{"formula": "an extra He atom in amorphous Ru50Ta50", "case": "in one cell, at the highest saddle of the easiest endless path, with nearby atoms Ta 2.00, Ta 2.01, Ta 2.25, Ta 2.36, Ta 2.53 Å away, without zero-point energy", "xc": "DFT (r2SCAN)", "remark": "not checked against measurements; for H in metallic glasses such barriers are mostly above the measured ones; a learned potential made the glass", "activation energy of permeation per atom, from He gas [eV]": 4.15, "diffusion barrier [eV]": 1.29}
{"formula": "one oxygen atom introduced into the amorphous Hf41Si11N48 structure", "case": "in one cell, at the highest saddle of the easiest endless path, with nearby atoms Si 1.90, Hf 2.02, Hf 2.15 Å away, without zero-point energy", "xc": "RPBE on rescaled r2SCAN geometries", "remark": "not checked against measurements; the glass itself settled at a saddle, which makes this unsure; for H in metallic glasses such barriers are mostly above the measured ones; a learned potential made the glass", "activation energy for permeation per atom relative to triplet O2 gas [eV]": -2.04}
{"formula": "one fluorine atom introduced into the amorphous Al60Ti40 structure", "case": "in one cell, at the highest saddle of the easiest endless path, with nearby atoms Al 1.84, Ti 2.12, Al 2.20 Å away, without zero-point energy", "xc": "PBEsol on rescaled r2SCAN geometries", "remark": "not checked against measurements; for H in metallic glasses such barriers are mostly above the measured ones; a learned potential made the glass", "activation energy for permeation per atom relative to F2 gas [eV]": -2.13, "diffusion barrier [eV]": 1.36}
{"formula": "one boron atom introduced into the amorphous TaN structure", "case": "in one cell, at the highest saddle of the easiest endless path, with nearby atoms N 1.39, Ta 2.13, Ta 2.33, Ta 2.36 Å away, without zero-point energy", "xc": "DFT (r2SCAN)", "remark": "not checked against measurements; for H in metallic glasses such barriers are mostly above the measured ones; a learned potential made the glass", "Q_perm per atom, from α-rhombohedral B [eV]": 2.69}
{"formula": "one argon atom introduced into the amorphous WN structure", "case": "in one cell, at the highest saddle of the easiest endless path, with nearby atoms W 2.22, N 2.35, N 2.41, W 2.47, N 2.54 Å away, without zero-point energy", "xc": "RPBE on rescaled r2SCAN geometries", "remark": "not checked against measurements; for H in metallic glasses such barriers are mostly above the measured ones; a learned potential made the glass", "activation energy of permeation per atom, from Ar gas [eV]": 9.58}
{"formula": "one nitrogen atom introduced into the amorphous Ru72B28 structure", "case": "mean over cells, without zero-point energy", "xc": "DFT (r2SCAN)", "remark": "not checked against measurements; an unconverged hop may be higher; for H in metallic glasses such barriers are mostly above the measured ones; a learned potential made the glass", "activation energy for permeation per atom relative to N2 gas [eV]": 1.95}
{"formula": "one nitrogen atom introduced into the amorphous TiN structure", "case": "in one cell, at the highest saddle of the easiest endless path, with nearby atoms N 1.72, Ti 1.92, Ti 2.04, Ti 2.14 Å away, without zero-point energy", "xc": "RPBE on rescaled r2SCAN geometries", "remark": "not checked against measurements; exchange with the host's own atoms wasn't searched, and may be easier; for H in metallic glasses such barriers are mostly above the measured ones; a learned potential made the glass", "activation energy for permeation per atom relative to N2 gas [eV]": 1.34}
{"formula": "one fluorine atom introduced into the amorphous Hf41Si11N48 structure", "case": "mean over cells, without zero-point energy", "xc": "DFT (r2SCAN)", "remark": "not checked against measurements; for H in metallic glasses such barriers are mostly above the measured ones; a learned potential made the glass", "activation energy for permeation per atom relative to F2 gas [eV]": -2.63}